According to r2SCAN + Boltzmann transport (3- and 4-phonon and isotope scattering), zinc-blende CdTe (space group F-43m) (300 K, relaxation-time approximation) has a MFP below which phonons contribute 10% of the lattice thermal conductivity of 9.1 nm, a MFP below which phonons contribute 50% of the lattice thermal conductivity of 170 nm and a MFP below which phonons contribute 90% of the lattice thermal conductivity of 1400 nm.